compound  space group  system  method  remark  result
surface reaction N2H4(ads) → NH2NH(ads) + H(ads) on Ru(10-15) precovered with 1.8 ethylcyclopentadienyl groups per nm²  -  A = 1.69 nm²  r2SCAN+rVV10//rev-vdW-DF2  the same calculation in rev-vdW-DF2 missed its lab check on clean surfaces' barriers  activation barrier from the adsorbed reactant 0.67 eV; reverse activation barrier from the separately adsorbed products 1.79 eV
amorphous phase of In-Ga-Zn-O with 5:1:3 cation stoichiometry  -  O atom (bonded to 4 In; 3.38 Å from the defect) at an O vacancy with one H 3.8 Å away (charge -1; as H on metal; the missing O was bonded to 1 Ga and 2 Zn; the metals nearest to the vacant site are In at 1.6 Å, In at 1.8 Å, Zn at 1.9 Å, Zn at 3.5 Å and In at 3.6 Å)  LAK on r2SCAN geometries  such values missed their lab check; a learned potential made the glass; it may ionize in a larger cell; metals trap two of the electrons, and in HSE06 such forms are almost never as stable as charge +1  quadrupole coupling C_Q of ¹⁷O 1.43 MHz
the gas-phase dissociative electron attachment e⁻ + LaCl2(NHtBu) → LaCl(NHtBu)⁻ (rearranged) + Cl  -  -  CCSD(T)//ωB97X-D3(BJ)  not checked against measurements  thermochemical threshold energy at 0 K 4.19 eV
reaction cyclo[C(CH2)CCHCHCH]* → cyclo[C(CH)CCHCHCH]* + H* on Si-terminated PtSi(011) (axes b < a < c) precovered with 15.8 Si per nm²  -  A = 1.58 nm²  rev-vdW-DF2  this method missed its lab check on clean surfaces' barriers; the surface itself rearranges; the layer rearranges into a higher form than its reference, and a lower one may exist; the search may have missed a lower arrangement of the layer  activation barrier from the adsorbed reactant 1.40 eV; energy of the transition state less that on the clean surface, both relative to the gas -0.19 eV
a-GaZnO (Ga:Zn = 1:5)  -  O atom (bonded to 1 Ga and 3 Zn at 1.86 to 2.10 Å), pristine, quenched model 6  HSE06 on r2SCAN geometries  such values missed their lab check; a learned potential made the glass; the sign means little, as η is near 1  quadrupole coupling C_Q of ¹⁷O -2.94 MHz
an extra Mo atom in amorphous Y2O3  -  charge +6, mean over cells' lowest sites  r²SCAN  this method missed its lab check; a learned potential made the glass  distance from Mo to its nearest atom 1.81 Å
3C-SiC (F-43m) with Zn on 3.12% of the C sites (1.5×10²¹ cm⁻³)  -  periodic array of neutral dopants, at the undoped r2SCAN lattice, no spin-orbit coupling  r²SCAN  not checked against measurements; the valence band edge is ill-defined  theoretical mean energy of the lowest majority-spin impurity band in the gap (above the valence band edge) 0.95 eV; theoretical bottom of the lowest majority-spin impurity band in the gap (above the valence band edge) 0.80 eV; theoretical top of the lowest majority-spin impurity band in the gap (above the valence band edge) 1.43 eV; filling of the lowest majority-spin impurity band in the gap 100 %; share on Zn of the lowest majority-spin impurity band in the gap 28 %; share on Zn's neighbors of the lowest majority-spin impurity band in the gap 29 %
reaction of HCl with Ge(SiH3)3–OH (model compound for SiGe) that cleaves the Ge–O linkage in aqueous solution  -  3 more explicit waters, c(etchant) = 1 mol/L, etchant preassembled, direct reaction with no adduct, alternative to the lowest route found  r2SCAN-D4/SMD//B3LYP-D4  this method missed its lab check  Gibbs energy barrier at 25 °C (largest rise from the reactants or any minimum reached first) 23.7 kJ/mol
amorphous In-Zn oxide (In:Zn = 2:1)  -  O atom (bonded to 1 In and 3 Zn; 1.90 Å from the defect) at interstitial H (charge +1; as a hydroxyl; nearest metals Zn at 2.4 Å, Zn at 2.5 Å, In at 2.6 Å, Zn at 2.6 Å and Zn at 3.0 Å)  HSE06 on r2SCAN geometries  such values missed their lab check; a learned potential made the glass  quadrupole coupling C_Q of ¹⁷O 2.27 MHz
hexagonal La2O3  P-3m1  Fe on La's site, net spin 5 μB at charge +4 and 4 μB at charge +3  r²SCAN  the same atoms are lower as another defect; the spin is unsure; may be a broken-symmetry spin state; one charge would lose its carrier to a band  mass-weighted displacement ΔQ between the charge states (+4/+3) 2.78 amu^½ Å; largest displacement of an atom between the charge states (+4/+3) 0.40 Å
regular Si atom (as a self-trapping site) near the interface of amorphous HfO2 on amorphous SiO2  -  4-coordinated site (all O) in amorphous SiO2, 2.2 Å away from interface 1  HSE06  one site in one model; a metastable level; this method missed its lab check  transition level above valence band of amorphous HfO2 (-1/-2) 5.30 eV; transition level below conduction band of amorphous HfO2 (-1/-2) 0.25 eV; transition level above valence band of amorphous SiO2 (-1/-2) 6.11 eV; transition level below conduction band of amorphous SiO2 (-1/-2) 1.36 eV
Ga-As bond-breaking step in wet etching of GaAs (modeled by the Ga(OH)2(H2O)-AsH2 cluster) by liquid water  -  model with 3 extra explicit waters, bond hydrolysis in pure water  r2SCAN-D4/SMD//B3LYP-D4  this method missed its lab check; the change with temperature is unreliable; the metal has fewer neighbors than in many solids, so may react far more easily than its film; the metal may hold too few waters; ωB97M-V's barriers on metals are below measured ones  log10 of the Eyring rate per bond in s⁻¹ (80 °C, in pure water) 3.4; log10 of the Eyring rate per bond in s⁻¹ (160 °C, in pure water) 3.6
gaseous CoCp(CO)(thf)⁺  -  doublet, cation of: carbonyl(cyclopentadienyl)(tetrahydrofuran)cobalt  r2SCAN-D4//ωB97X-D3(BJ)  -  electronic energy of the quartet relative to the doublet 0.91 eV
layered hexagonal (held flat) AlN with Sr on 12.5% of the cation sites and Sn on 12.5% of the cation sites  -  stress-free, one quasi-random Al36Sr6Sn6N48 cell  r2SCAN+rVV10  not checked against measurements  energy relative to the wurtzite phase 276.0 meV per formula unit
p(2×2)-reconstructed Ge(100) slab (initially adsorbate-free, tilted dimers) with HCl added at an areal density of 6.3 nm⁻²  -  recoil ejection of Cl from the surface, outward normal impulse on an outermost chlorine atom bound to 1 surface germanium atom, recoil energy 4.796 eV, one trajectory in a 1.28 nm² simulation cell at 0 K  r2SCAN molecular dynamics  -  magnetic moment within the Cl's atomic spheres (at 10.31 fs) 0.00 μB; magnetic moment within the Cl's atomic spheres (at 22.77 fs) 0.00 μB; magnetic moment within the Cl's atomic spheres (at 38.17 fs) 0.00 μB; magnetic moment within the Cl's atomic spheres (at 55.77 fs) 0.36 μB; magnetic moment within the Cl's atomic spheres (at 77.77 fs) 0.45 μB; magnetic moment within the Cl's atomic spheres (at 106.37 fs) 0.47 μB
YAG (yttrium aluminum garnet)  Ia-3d  point defect Cu_{Al}, substitutional site 16a, coordination number 6 with O ligands, mean bond length at the site 1.92 Å  DD-RSH-CAM  -  distance from the Cu atom to its nearest neighbour, O (charge -1) 2.03 Å; displacement of the Cu atom from the lattice site (charge -1) 0.00 Å; distance from the Cu atom to its nearest neighbour, O (charge -2) 2.21 Å; displacement of the Cu atom from the lattice site (charge -2) 0.01 Å
TaN  P-62m  S trapped at a vacancy of N  PBEsol on rescaled r2SCAN geometries  not checked against measurements; the small cell strains the interstitial, raising its energy  log10 of the vacancies per host atom needed to trap half of the S (100 °C) -51.2; log10 of the vacancies per host atom needed to trap half of the S (400 °C) -28.2; log10 of the vacancies per host atom needed to trap half of the S (800 °C) -17.5
gallium(III) nitride (GaN)  -  P_{N}–Mn_{Ga} center, charge 0, spin 2, about C3v symmetry, nucleus: Mn with 3 N at 1.99 Å and 1 P at 2.24 Å, part of the defect and with the most spin  DD-PBE0 on HSE06 geometries  -  net spin on the atom (in its Voronoi cell) 3.839 electrons
polar orthorhombic hafnia  Pca21  Sr_{Hf}–F_{O} center, charge 0, spin 1/2, on the O site with 3 Hf at a mean 2.10 Å, about C1 symmetry, nucleus: Hf with 7 O at 2.03 to 2.27 Å, 3.99 Å from the atom with the most spin  r2SCAN on HSE06 geometries  this charge is never the stable one; the electron may be partly the host's own  net spin on the atom (in its Voronoi cell) 0.008 electrons
InGaZnO4 quenched into the amorphous state at 270 K ps⁻¹  -  O atom (of those within 4 Å) whose 1s level changes most at an O vacancy (charge +2)  r2SCAN with half a core hole  such values missed their lab check; a learned potential made the glass; some sites aren't minima in HSE06; some sites include a lasting rearrangement of the glass  shift of the onset of the O K-edge absorption (relative to the same atom without the defect, highest of 34 sites) 0.71 eV; scatter (1σ) of the shift of the onset of the O K-edge absorption (over 34 sites) 0.50 eV; shift of the onset of the O K-edge absorption (relative to the same atom without the defect, mean over the 4 sites where it's bonded to 2 In and 1 Ga) -0.62 eV; shift of the onset of the O K-edge absorption (relative to the same atom without the defect, mean over the 3 sites where it's bonded to 2 In and 2 Zn) 0.45 eV; shift of the onset of the O K-edge absorption (relative to the same atom without the defect, mean over the 6 sites where it's bonded to 1 In and 2 Ga) -0.13 eV; shift of the onset of the O K-edge absorption (relative to the same atom without the defect, mean over the 5 sites where it's bonded to 1 In, 1 Ga and 2 Zn) -0.09 eV
glassy Ga2O3  -  O atom (bonded to 3 Ga; 2.84 Å from the defect) at an O vacancy (charge 0; the missing O was bonded to 3 Ga; nearest metals Ga at 1.4 Å, Ga at 1.7 Å, Ga at 2.3 Å, Ga at 3.0 Å and Ga at 3.6 Å)  r²SCAN  not checked against measurements; a learned potential made the glass; with the core hole its sign may differ  initial-state O 1s binding-energy shift (relative to its element's mean in the defect-free film) -0.19 eV; initial-state O 1s binding-energy shift (relative to the same atom without the defect) -0.26 eV
monolayer SnGeSeTe in the SnS structure (Ge, Te above, Sn, Se below)  -  in a form that is relaxed from a start with the two planes slid opposite ways, and the metals close together between the chalcogens, on the polar form's lattice  r2SCAN+rVV10  not checked against measurements  energy relative to the polar form 70.12 meV per 4-atom cell
gas-phase dissociative ionization e⁻ + PdMe2(PMe3) → PdMe2 + PMe3⁺ + 2 e⁻  -  -  B2GP-PLYP-D3(BJ)//ωB97X-D3(BJ)  not checked against measurements  thermochemical threshold energy at 0 K 9.10 eV
amorphous Ga-Zn oxide (Ga:Zn = 1:1)  -  O atom (bonded to 1 Ga and 2 Zn; 2.58 Å from the defect) at interstitial H (charge -1; as H on metal; nearest metals Zn at 1.6 Å, Zn at 2.0 Å, Zn at 3.2 Å, Ga at 3.2 Å and Zn at 3.5 Å)  r²SCAN  not checked against measurements; a learned potential made the glass; usually not the lowest form at this charge; without the cell's charged background, about 0.2 eV higher per unit of positive charge; with the core hole its sign may differ  initial-state O 1s binding-energy shift (relative to its element's mean in the defect-free film) -0.54 eV; initial-state O 1s binding-energy shift (relative to the same atom without the defect) -0.17 eV
Al2O3/GaN(0001) interface with a nearby nitrogen vacancy  -  0.9 Å inside GaN from interface 2, Al2O3/GaN on the (000-1) N face  TASK  one site in one model; a metastable level in HSE06; includes a wider rearrangement of the stack; the defect moves or rebonds away from this site; an unsure charge correction; the same calculation in HSE06 missed its lab check  transition level above valence band of GaN (+3/+2) 1.98 eV
RuTi  Pm-3m  point defect Cl_{i}, energetically preferred site, Cl with 2 Ru and 4 Ti neighbors  r²SCAN  -  vibrational energy ħω of Cl in the fixed host (lowest of three modes) 39 meV; vibrational energy ħω of Cl in the fixed host (middle of three modes) 39 meV; vibrational energy ħω of Cl in the fixed host (highest of three modes) 70 meV
aluminum nitride (AlN)  -  V_{Al}–Zn_{Al} center, μ_tot(q = 0) = 2 μB, μ_tot(q = -1) = 3 μB  HSE06  the spin is unsure; may be a broken-symmetry spin state; such values missed their lab check  emission width at 0 K (electron capture at charge 0) 0.42 eV; emission width at 0 K (hole capture at charge -1) 0.48 eV
ZrO2 (polar orthorhombic Pca2₁) doped with Sr on 6.25% of the cation sublattice and charge-balanced by vacancies on 3.12% of O sites  -  film orientation (001), -2% biaxial strain, single quasi-random Zr30Sr2O62 supercell, lowest unconstrained path located for switching 32 formula units  GGA-PBEsol  not checked against measurements; the path passes a structure below both polar states  switching barrier 11.0 meV per formula unit
reaction Co(tmeda)Cl* → CoCl* + tmeda* on Co(0001)  -  tmeda: tetramethylethylenediamine  rev-vdW-DF2  this method puts whole depositions too far uphill; a pose with a barely broken bond is lower  reaction energy (each species adsorbed separately) 0.47 eV
a 5-atom Sb cluster on TiN(111), with a full layer of O in the places of the next N  -  lowest form found, unreacted with the surface  GGA-PBEsol  the same calculation in r2SCAN+rVV10 missed its lab check; an idealized termination  binding energy per atom against isolated adatoms (positive if bound) 1.68 eV; energy to detach one atom as an isolated adatom 1.91 eV; binding energy per atom against free atoms (positive if bound) 2.72 eV; energy to split into adsorbed clusters of 3 and 2 atoms 2.17 eV
(101) surface of α-cristobalite SiO2 with 4.9 Q³ silanols per nm²  -  reaction O-InMe2* + N2O → O-InMe(OMe)* + N2 (oxidant's insertion; following O-H* + InMe3 → O-InMe2* + CH4; the grafted In is bonded to one O and one OH of the surface), simulation cell of area 1.63 nm²  RPBE//r2SCAN+rVV10  not checked against measurements  adsorption energy before reaction (negative if bound) 0.15 eV; reaction energy (from the separated reactants to the separated products) -2.30 eV; reaction energy (from the separated reactants to the adsorbed products, before desorption) -2.26 eV; desorption energy of the gaseous product -0.04 eV
Pd_5 adsorbed on the (2×1) O/W(110) surface with 0.50 ML O in triply coordinated sites  -  most stable structure located, not reacted with the substrate  r2SCAN+rVV10  this method missed its lab check; a larger cell may hold a lower, longer shape; rests on an intact structure that is metastable against reacting with the surface; this method wrongly makes the bulk metal magnetic; the flat form isn't level  energy per atom relative to the bulk metal 0.49 eV